[GGA-PBEsol] NaYSeTe (I212121): density = 4.218 g/cm³, mean distance to the closest neighbouring atom = 2.798 angstrom, lattice parameter along the a axis = 7.518 angstrom, unit-cell parameter b = 7.545 angstrom, c = 8.842 angstrom, mean distance d_avg of the 4 nearest atoms from the Y site = 2.826 angstrom